We ran r2SCAN ΔSCF on r2SCAN+rVV10 geometries on an O atom (bonded to H and C; donating an H bond to O) of intact adsorbed acetylacetone (enol) on fluorinated wurtzite-phase ZnO(10-10) carrying 11.9 F/nm² (surface concentration Γ = 0.75 nm⁻²) (remark: its lab check passed, but had no case like this; the surface is metastable, as it has a lower form; at best metastable, as a reacted form is lower; a bond of the surface opens) and found that its core-level O 1s binding energy (from the vacuum level of the adsorbate-free surface, calibrated to one measured line) is 540.09 eV, its core-level O 1s binding-energy shift (relative to the substrate's own line) is 2.92 eV, its initial-state part of the O 1s shift (relative to the substrate's own line) is 1.42 eV and its final-state (screening) part of the O 1s shift (relative to the substrate's own line) is 1.50 eV.

When an O atom (in C2H5OSb; bonded to C and Sb) of the adsorbed product of the step O-Sb(OEt)2* + H → O-Sb(OEt)* + EtOH (earlier: Sb(OEt)3 binds at O-H and loses OEt as EtOH) on α-cristobalite SiO2(101) with 4.9 single silanols per nm² (coverage 0.61 per nm²) is calculated with HSE06 ΔSCF on r2SCAN+rVV10 geometries (remark: its lab check passed, but had no case like this; the product may have lower forms; less sure, as electrons probably drifted into a level that the hole pulls down), the core-level O 1s binding energy (from the vacuum level of the adsorbate-free surface, calibrated to one measured line) is 536.66 eV and the core-level O 1s binding-energy shift (relative to the substrate's own line) is -1.29 eV.

When an O atom (bonded to C, and to Hf of the surface) of intact adsorbed acetone on fluorinated (-111) facet of m-HfO2 (θ_F = 18.3 nm⁻²) (surface concentration Γ = 0.76 nm⁻²) is calculated with r2SCAN ΔSCF on r2SCAN+rVV10 geometries (remark: its lab check passed, but had no case like this; the surface is metastable, as it has a lower form; a bond of the surface opens), the core-level O 1s binding energy (from the vacuum level of the adsorbate-free surface, calibrated to one measured line) is 539.42 eV, the core-level O 1s binding-energy shift (relative to the substrate's own line) is 1.58 eV, the initial-state part of the O 1s shift (relative to the substrate's own line) is 0.56 eV and the final-state (screening) part of the O 1s shift (relative to the substrate's own line) is 1.02 eV.

When an O atom (bonded to H and C, and to Al of the surface; donating an H bond to O) of intact adsorbed EtOH on clean α-Al2O3(1-102) slab (surface concentration Γ = 0.82 nm⁻²) is calculated with PBEsol ΔSCF on r2SCAN+rVV10 geometries, the core-level O 1s binding energy (from the vacuum level of the adsorbate-free surface, calibrated to one measured line) is 538.65 eV and the core-level O 1s binding-energy shift (relative to the substrate's own line) is 2.52 eV.